Computed values

According to r2SCAN+rVV10, Pm-3m CoAl(100) on Fm-3m Co(100), fit 2 has a shortest distance across of 2.14 Å and a contact potential of -0.0600 eV.

At the r2SCAN+rVV10 level, P63/mmc Re(0001) on Fm-3m ZrO2(111) shows a shortest distance across of 2.22 Å and an interface dipole of 0.963 eV.

At the r2SCAN+rVV10 level, Imm2 Cu2GeTe3(121) on P63/mmc MoS2(0001) shows a shortest distance across of 3.29 Å and an interface dipole of -0.132 eV.

According to r2SCAN+rVV10, cubic CaTe(100) with a fcc Ag(100) overlayer has a shortest distance across of 2.99 Å and an interface dipole of 1.05 eV.

According to r2SCAN+rVV10, pyrochlore Ca$_2$Ta$_2$O$_7$(100) with a cubic CaO(100) overlayer has a shortest distance across of 1.93 Å and an interface dipole of -1.25 eV.

At the r2SCAN+rVV10 level, cubic GaP(110) with an orthorhombic PtGe$_2$(010) overlayer shows a shortest distance across of 2.32 Å and an interface dipole of -0.379 eV.

According to r2SCAN+rVV10, Fm-3m Ag(100) on Pnma GeS(100), fit 2 has a shortest distance across of 2.63 Å and an interface dipole of 0.191 eV.

According to r2SCAN+rVV10, trigonal SiO$_2$(10$\bar{1}$1) with a trigonal CaMg$_2$Sb$_2$(0001) overlayer, coincidence cell 3 has a shortest distance across of 1.84 Å.

According to r2SCAN+rVV10, SiO$_2$(001) (P4$_1$2$_1$2) with a cubic Rb$_2$O(110) overlayer, coincidence cell 4 has a shortest distance across of 1.57 Å.

At the r2SCAN+rVV10 level, hexagonal CdSe(10$\bar{1}$0) with an orthorhombic Cu$_3$Sn(021) overlayer shows a shortest distance across of 2.46 Å and an interface dipole of -0.344 eV.

At the r2SCAN+rVV10 level, Fm-3m Pd(111) on P-1 In4Sn3O12(001) shows a shortest distance across of 2.05 Å and an interface dipole of -0.303 eV.

At the r2SCAN+rVV10 level, hexagonal InGaO$_3$(0001) with a fcc Pd(111) overlayer shows a shortest distance across of 2.08 Å and an interface dipole of 0.294 eV.